1. AsIn4P2Sb [P3m1]: LDA lowest zone-centre optic mode frequency (negative when imaginary) 30.35 cm⁻¹
2. aluminum indium selenide (Al3InSe4) [Pm-3m], -0.8% [110] uniaxial strain: HSE06 lowest zone-centre optic mode frequency (negative when imaginary) 55.01 cm⁻¹
3. Cl4La4SSe3 [Pm], +1.2% (001) biaxial strain: HSE06 calculated lowest direct bandgap 2.214 eV
4. Mg2HfZn3 intermetallic [P4/mmm]: PET-MAD-S 1.6 (machine-learned potential) (remark: without LO-TO splitting) highest Γ-point phonon frequency 243 cm⁻¹
5. gallium telluride (Ga2Te3) [Cc]: HSE12 calculated lowest direct bandgap 1.685 eV
6. RuNiCu intermetallic [P4mm], with the lattice vectors of CoNiCu: vdW-DF-cx near-Fermi-level density of states (DOS, window half-width ≈ 0.2 eV) 1.082 states/eV per atom
7. BaSr2CaSe4 [Cmmm], +0.75% biaxial strain in the (010) plane: HSE06 calculated lowest direct bandgap 2.944 eV
8. CaAuAl6 intermetallic [P4/mmm]: GGA-PBEsol lowest zone-centre optic mode frequency (negative when imaginary) 88.52 cm⁻¹, 300 K lattice-scattering resistivity in the basal plane 10.38 μΩ·cm, phonon-induced electrical resistivity in the c direction at 300 K 18.10 μΩ·cm, λ_e-ph 0.194, electron MFP at 300 K 22.87 nm
9. RbSnSb [P3m1]: GGA-PBEsol E_f -0.33 eV/atom
10. iron copper boride (FeCuB2) [Imm2]: GGA-PBEsol (remark: without LO-TO splitting) highest Γ-point phonon frequency 870 cm⁻¹
11. PbSnO3 [C2/m]: r2SCAN+rVV10 E_f -1.62 eV/atom
12. OsPt2 [P-3m1]: BEEF-vdW near-Fermi-level density of states (DOS, window half-width ≈ 0.2 eV) 1.191 states/eV per atom, mean Fermi velocity ⟨v_F⟩ 4.359 10⁵ m/s, direction-averaged Drude plasma frequency 7.290 eV, ħω_p,ab 7.706 eV, unscreened plasma frequency along c 6.376 eV, orientationally averaged ρλ figure of merit 5.277 10⁻¹⁶ Ω m²
13. AlAsIn4P4 [Imm2]: r2SCAN+SOC cell volume per atom 25.1 Å³ per atom
14. cobalt silicide (Co3Si) [Pm-3m]: HSE06 near-Fermi-level density of states (DOS, window half-width ≈ 0.2 eV) 0.274 states/eV per atom, spin polarization near E_F -5.81 %, largest on-site spin moment 1.776 μ_B
15. RuRh3Al4 intermetallic [Pmmm]: HSE06 calculated bandgap 0.00 eV
16. hafnium zirconium oxide (Hf3ZrO8) [Pm]: AM05 electron effective mass m* 0.96 m0